{"compound": "gaseous MoCl4(NH2)⁻", "system": "triplet, anion of: amidotetrachloromolybdenum", "method": "ωB97X-D3(BJ)", "θ_max(Cl–Mo–N) [degrees]": 117}
{"compound": "HCl(ads) + O(ads) → OH(ads) + Cl(ads) on Si-terminated NiSi2(111)", "method": "harmonic transition-state theory on r2SCAN+rVV10//rev-vdW-DF2", "remark": "the same calculation in rev-vdW-DF2 missed its lab check on barriers; the path may rise further; only an estimate, as no saddle converged", "log10 of the forward rate constant in s⁻¹ at 200 °C, per site at unit coverages": 11.4, "log10 of the forward rate constant in s⁻¹ at 300 °C, per site at unit coverages": 11.5, "log10 of the forward rate constant in s⁻¹ at 400 °C, per site at unit coverages": 11.7, "log₁₀(k_−1/s⁻¹), reverse step, per site with θ = 1 for each reacting adsorbate, T = 300 °C": -8.2}